Calculations on a Zn atom (bonded to 4 O; 3.92 Å from the defect) at an O vacancy (charge 0; the missing O was bonded to 1 In, 1 Ga and 2 Zn; nearest metals Zn at 1.6 Å, In at 1.9 Å, Zn at 2.3 Å, Ga at 2.5 Å and Zn at 3.2 Å) in amorphous In-Ga-Zn-O (In:Ga:Zn = 1:1:2) with LAK on r2SCAN geometries (remark: such values missed their lab check; a learned potential made the glass; it may ionize in a larger cell; includes a lasting rearrangement of the glass) yield an electric quadrupole interaction constant C_Q(⁶⁷Zn) of -14.1 MHz.

With CCSD(T)//ωB97X-D3(BJ), we obtain for GaH⁻ formation from gaseous GaH(AsH3) by electron-induced dipolar dissociation with loss of AsH3⁺ (remark: not checked against measurements) a minimum energy thermochemically required for the reaction at 0 K of 9.72 eV.

With transition-state theory on r2SCAN+rVV10, we obtain for one Xe atom in SiO2 in the amorphous state (bottleneck of one cell, ring = 8 Si + 8 O, d(bottleneck center–nearest atom) = 2.06 Å in the unperturbed host, guest–host d_min = 2.79 Å for Xe···O) (remark: not checked against measurements; a learned potential made the glass; uncertain by an order of magnitude or more; a real film may be far more permeable) a log_10 of the 25 °C dilute-gas permeability through that cell, expressed in mol s⁻¹ m⁻¹ Pa⁻¹ of -56.1, a log_10 of the 200 °C dilute-gas permeability through that cell, expressed in mol s⁻¹ m⁻¹ Pa⁻¹ of -40.8, a log_10 of the 400 °C dilute-gas permeability through that cell, expressed in mol s⁻¹ m⁻¹ Pa⁻¹ of -33.0 and a log_10 of the 900 °C dilute-gas permeability through that cell, expressed in mol s⁻¹ m⁻¹ Pa⁻¹ of -25.1.

Calculations on the gas-phase reaction CoH(CO)4 → Co(CO)4 + H with r2SCAN-D4//PBE0-D3(BJ) (remark: not checked against measurements) yield a bond dissociation enthalpy at 298 K of 265.3 kJ mol⁻¹.

Calculations on the reaction Mo(PhEt)2 → C16H19Mo* + H* (by C-H scission; Mo(PhEt)2 = bis(ethylbenzene)molybdenum) at a full inhibitor layer of (dimethylamino)trimethylsilane (bound by SiMe3(NMe2) → SiC5H14N* + ½ H2; 2.0 per nm²), less one molecule per cell, on clean W(110) (1.48 nm² supercell) with r2SCAN+rVV10 yield a r‡(C–H) for the reacting atoms of 1.45 angstrom, a r‡(H–W) for the reacting atoms of 2.04 angstrom and a r‡(C–W) for the reacting atoms of 2.30 angstrom.

Calculations on one N2 molecule in organosilica glass (SiCOH) with Si:CH3 = 3:2 (model composition Si27C18O45H54) (static geometry at the minimum-energy site of one simulation cell, centre 3.12 Å from the closest atom of the guest-free glass, closest contact N···H = 2.66 Å) with r2SCAN+rVV10 (remark: the glass is a bond-switching model) yield a maximum guest harmonic frequency in the frozen-host approximation of 2500 1/cm, a 2nd highest guest harmonic frequency in the frozen-host approximation of 110 1/cm, a 3rd highest harmonic eigenfrequency of the guest with the glass immobilised of 90 1/cm, a guest harm. vib. freq. (4th highest, glass fixed) of 80 1/cm, a guest harm. vib. freq. (5th highest, glass fixed) of 70 1/cm and a guest harm. vib. freq. (6th highest, glass fixed) of 50 1/cm.

Calculations on the (0001) intrinsic stacking fault with ...ABABCACA... stacking in elemental ruthenium (P63/mmc, hexagonal) (normal strain of +3% across the plane (positive = tensile), σ⊥ held at the resulting value and its work included) with LDA on r2SCAN geometries (remark: not checked against measurements) yield a fault energy per unit area of 531 mJ/m².

With DLPNO-CCSD(T)/CBS//B3LYP-D4 plus ωB97M-V/SMD solvation, we obtain for the aqueous cleavage of the Si-O bond of Si(OH)3-OCH3 (a cluster model of deposited SiO2) by HF (3 additional explicit H₂O, etchant at 1 mol L⁻¹, associative reaction path) (remark: this method missed its lab check; the change with temperature is unreliable) a log10 of the Eyring rate constant per bond (s⁻¹) at 80 °C and 1 M etchant of 0.6.